First-principles data

With r2SCAN, we obtain for hexagonal Y2VRu3 (P63/mmc, no. 194) a room-temperature resistivity of 100.0 micro-ohm cm.
Calculations on TiNiP (Pnma) with r2SCAN yield a room-temperature resistivity of 86.0 micro-ohm cm.
Calculations on BaIrIn2 (Cmcm) with PBEsol with spin–orbit coupling yield a room-temperature resistivity of 48.0 micro-ohm cm.
Calculations on tetragonal MnCo4Ge6 (I-42m, no. 121) with PBEsol yield a room-temperature resistivity of 54.0 micro-ohm cm.
With PBEsol with spin–orbit coupling, we obtain for L12 ZrIr3 (Pm-3m) a room-temperature resistivity of 12.0 micro-ohm cm.
With PBEsol, we obtain for full-Heusler Co2ZrSn a room-temperature resistivity of 30.0 micro-ohm cm.
With PBEsol, we obtain for Cu3FeS4 (I-42m) a room-temperature resistivity of 59.0 micro-ohm cm.
Calculations on MgCu2-type YFe2 with PBEsol yield a room-temperature resistivity of 26.0 micro-ohm cm.